Calculated properties

- BaScBS4 [P21/m]: DFT (r2SCAN) avg. Bader charge (Ba) 1.52 e, avg. Bader charge (Sc) 1.89 e, avg. Bader charge (B) 1.62 e, avg. Bader charge (S) -1.26 e
- MnNiCuGa [F-43m]: r2SCAN+SOC μ_orb of Mn (spins ∥ a) 0.009 μ_B, μ_orb of Ni (spins ∥ a) 0.020 μ_B, μ_orb of Cu (spins ∥ a) 0.005 μ_B
- Li₂TiV₂O₆ [#2]: r2SCAN+U effective mass mn* for electrons 3° away from the a axis 1.8 m_0, electron effective mass at 17° from the normal to the ac plane 3.9 m_0, me* at 19° from c 4.7 m_0
- MgPt₈In₂ [#71]: DFT (r2SCAN) absorption cross section per unit volume of a small sphere in water from 400 to 700 nm 16 μm²/μm³, absorption cross section per unit volume of a small sphere in water from 700 to 1350 nm 4.0 μm²/μm³
- Ho₂Te₅ [#63]: r2SCAN+rVV10 absorption cross section per unit volume of a small sphere in water from 400 to 700 nm 20 μm²/μm³, absorption cross section per unit volume of a small sphere in water from 700 to 1350 nm 3.2 μm²/μm³
- Bi₂₅MnO₄₀ [#5]: r2SCAN+U m(Mn) 1.56 μ_B
- RhPd4Zn5 [P4/mmm]: DFT (r2SCAN) first-neighbor distance r(Rh–Zn) 2.58 Å, first-neighbor distance r(Pd–Zn) 2.61 Å
- NaYSiS4 [P21/m]: r2SCAN shifted to the HSE06 gap refractive index at 589 nm for light polarized nearly perpendicular to the ab plane 2.24, index of refraction for b-polarized light (589 nm) 2.27, n(589 nm) at 8° from the a axis 2.33
- Rb₃Zn₂NiF₉ [#164]: r2SCAN+U me* 7.30 m_0
- La6Co2In [C2/m]: DFT (r2SCAN) imaginary part of the dielectric constant due to interband transitions at 0.5 eV 74, imaginary part of the dielectric constant due to interband transitions at 0.75 eV 53, imaginary part of the dielectric constant due to interband transitions at 1 eV 46, imaginary part of the dielectric constant due to interband transitions at 1.25 eV 35, imaginary part of the dielectric constant due to interband transitions at 1.5 eV 28, imaginary part of the dielectric constant due to interband transitions at 2 eV 24
- LaHfTiIr₂ [#119]: DFT (r2SCAN) number of electrons in occupied 3d states per Ti atom 2.8, centroid of the occupied Ti 3d PDOS (EF = 0) -2.03 eV, number of electrons in occupied 5d states per Ir atom 8.0, centroid of the occupied Ir 5d PDOS (EF = 0) -3.17 eV
- NiSbO₄ [#109]: r2SCAN+U N(EF) 0.031 per eV per atom